Computed values

r²SCAN+D3(BJ) gives InSbSe3 (space group R3m) (+1.5% biaxial strain in the (0001) plane, other dimensions held) (remark: without LO-TO splitting) a highest-frequency Γ mode without LO–TO splitting of 203 cm⁻¹.